DFT results

| formula | space group | case | method | remark | result |
|---|---|---|---|---|---|
| Ti8Zn | I4/mmm | - | WC | - | theoretical Eg 0.00 eV |
| Hf3Pd4Bi2Sb2 | Fmm2 | neutral Hf_i center, 33 atoms/cell | HSE06 | - | theoretical largest energy gap near the Fermi level 0.397 eV; theoretical energy gap between occupied and unoccupied states 0.000 eV |
| Pt3CuAl6 | P3m1 | neutral Cu_Al center (site 5 of 6), 40-atom supercell, referenced to the pure elements | r²SCAN-L | doubtful: it includes the strain energy of another functional's geometry | formation enthalpy 1.25 eV |
| ScMn3S4 | Pm-3m | - | PBEsol | not the ground state | electronic DOS in a window of about ±0.4 eV centered on the Fermi energy 0.529 states/eV per atom; spin polarization P close to the Fermi level -34.51 %; Hill shear modulus 43.02 GPa; Young's modulus (Voigt–Reuss–Hill average) 107.5 GPa; largest normal-mode wavenumber at the simulation cell's Brillouin-zone center 351.2 cm⁻¹; maximum atom-resolved spin moment 3.943 μ_B |